Within SevenNet-l3i5 (machine-learned potential), tetragonal Ag<sub>3</sub>Al [#139] is found to have a formation enthalpy of -0.1 eV per atom.